Simulation summary

- Ti18Pt42F [C2/m], without spin polarization: r2SCAN D_calc 16.30 g/cm^3, E_coh per atom 6.23 eV per atom, total density of states (TDOS) at E_F 0.352 per eV per atom
- Zr3TiO [Pm-3m]: r2SCAN modulus of rigidity (G) 75 GPa, modulus of elasticity in tension 190 GPa
- Au2GeO3(1 0 1) slab [P2_12_12_1]: r2SCAN surface energy per unit area 0.59 J m⁻²
- Ba5YO6 [C2/m], neutral O vacancy, O-rich: r²SCAN+rVV10 E_f 6.80 eV
- Ba2SrTeO6 [R-3]: HSE06 high-frequency relative permittivity 3.49, frequency of the lowest Γ-point optical mode 36 cm⁻¹, ω_max(Γ) with LO–TO splitting 741 cm⁻¹
- Hf6FeAl2(11-20) slab [P-62m]: RPBE CO adsorption energy (RPBE) -2.858 eV
- CaCu4Sn2 [I4/mcm]: r2SCAN modulus of rigidity (G) 33 GPa, modulus of elasticity in tension 88 GPa
- kesterite Cu2ZnSiTe4: r2SCAN average volume per atom 26.6 Å^3/atom